First-principles data

rev-vdW-DF2 predicts that CH₃O on Mo(321) with 2.7 preadsorbed CH₂CHCH₂ per nm² (1.11 nm² cell) (remark: this method missed its lab check on clean surfaces; the layer rearranges into a higher form than its reference, and a lower one may exist) has a formation energy (against CH4(g), H2O(g) and H2(g)) of -0.58 eV and a change in adsorption energy from the clean surface (positive if weaker) of 0.24 eV.
r²SCAN on HSE06 geometries predicts that a defect pair of nitrogen on the oxygen site and zinc on the indium site in c-In₂O₃ (charge +2, spin 1, on the In site with 6 O at a mean 2.19 Å, about C1 symmetry, nucleus: O with 4 In at 2.15 to 2.24 Å, 2.98 Å from the atom with the most spin) has a quadrupole coupling eQVzz/h of ¹⁷O of -1.20 MHz and a net spin on the atom (in its Voronoi cell) of 0.027 electrons.
HISS predicts that a Si dangling bond (backed by two Si and one O) near the interface of SiO2 on Si(001) (1.2 Å into the Si from interface 1, total charge +1, reaction: Si-H + H in a bond of the channel → bare Si + H2) (remark: one path at one site in one model; the same calculation in HSE06 missed its lab check) has a reverse barrier of 0.83 eV.
RPBE//rev-vdW-DF2 predicts that Hf(cyclo[CCHCHCHCH])CpCl adsorbed on Hf/N-terminated HfN(100) (remark: the same calculation in rev-vdW-DF2 missed its lab check) has a formation energy (against Hf(s), CH4(g), HCl(g) and H2(g)) of 9.41 eV.
r²SCAN+rVV10 gives the reaction O-H* + O-Al(OiPr)2* → (O)2Al(OiPr)* + iPrOH (later ligand exchange; following O-H* + Al(OiPr)3 → O-Al(OiPr)2* + iPrOH; the grafted Al is bonded to one O and two OH of the surface) on hydroxylated Al₂O₃(0001) of the α phase, with 15.3 bridging OH groups per nm² (1.37 nm² cell) (remark: not checked against measurements) a reaction energy (to the separated products) of 0.75 eV, a reaction energy (to the separated products, at the best site found) of 0.69 eV, a reaction energy (to the adsorbed products, before desorption) of -0.16 eV and a desorption energy of the gaseous product of 0.91 eV.
DFT-r2SCAN gives tetragonal TiO₂ (No. 136) (rutile-type structure, in shear on (001) along [010], other stresses relaxed) (remark: past the first instability in r2SCAN) a strain energy (at 24.5% shear strain) of 250.8 meV/atom, a strain energy (at 28% shear strain) of 327.6 meV/atom, a strain energy (at 31.5% shear strain) of 421.9 meV/atom and a strain energy (at 33.2% shear strain) of 485.9 meV/atom.
rev-vdW-DF2//r²SCAN+rVV10 predicts that GaN(101̄0) with one NH₂ on each top Ga and one H on each top N, after adsorption of 4.1 HCl per nm² (0.99 nm² cell) has a shift of the vacuum level from the unmodified surface (against the potential deep in the slab) of 2.38 eV.
r²SCAN on r²SCAN+rVV10 geometries predicts that a C atom (bonded to 2 H, N and C; one of 2 alike) of intact adsorbed HNEt2 on Ir(111) (clean surface) (coverage 0.98 per nm²) has a Bader charge of C (ground state) of 0.32 e, a Bader charge of C (with the core hole, counting its charge) of -0.78 e and an adsorbate's gain of Bader electrons with the core hole (which overstates the charge transfer) of 0.40.
optB86b-vdW on r²SCAN geometries gives Co impurity in cubic RuSi (No. 221) (rich limits set by the pure elements or spontaneous vacancies, ignoring other compounds) (remark: the same calculation in r2SCAN missed its lab check; a structure wasn't relaxed in its final electronic state; this route is in doubt) an equilibrium activation energy of diffusion by Ru vacancies, from its most stable site (Ru-rich) of 4.70 eV and an equilibrium activation energy of diffusion by Ru vacancies, from its most stable site (Si-rich) of 4.10 eV.
HSE06 on r²SCAN geometries predicts that an In atom (with a share of the trapped electrons; neighbours O at 2.08, 2.18, 2.21 and 2.23 Å; nearest metal In at 2.99 Å; 1.88 Å from the defect) at an O vacancy with one H 4.0 Å away (charge -1; as H on metal; the missing O was bonded to 4 In; the metals nearest to the vacant site are In at 1.7 Å, In at 1.9 Å, In at 2.0 Å, Zn at 3.7 Å and Ga at 3.8 Å) in amorphous In-Ga-Zn oxide (In:Ga:Zn = 4:1:1) (remark: such values missed their lab check, which had only other elements; a learned potential made the glass; metals trap two of the electrons, and in HSE06 such forms are almost never as stable as charge +1; the sign means little, as η is near 1) has a quadrupole coupling C_Q of ¹¹⁵In of -212 MHz and a field-gradient asymmetry η of 0.87.
DFT-HSE06 predicts that a defect pair of nitrogen on the oxygen site and sulfur on the oxygen site in ZnO (charge +2, spin 1/2, about C1 symmetry, nucleus: S with 1 N at 1.67 Å and 3 Zn at 2.33 to 2.38 Å, part of the defect, 1.67 Å from the atom with the most spin) (remark: the isotropic part lacks core polarization) has a principal ³³S hyperfine value (smallest in size) of -28.5 MHz, a principal ³³S hyperfine value (middle in size) of -31.6 MHz and a principal ³³S hyperfine value (largest in size) of 79.7 MHz.
r²SCAN+rVV10 gives the etch step (*N)SiF3 + HCl(g) → *NH + SiClF3(g) (HCl breaking the last Si-N back bond; once the site has reacted with 2 HF) on β-Si₃N₄(0001) with surface group densities of 6.0 nm⁻² for OH and 6.0 nm⁻² for NH (1.50 nm² cell) (remark: not checked against measurements; a proton is already shared or passed in the adsorbed state; other bonds change too; the reference surface relaxed to a lower form; the surface is metastable, as it has a lower form) an adsorption energy before reaction (negative if bound) of -0.95 eV.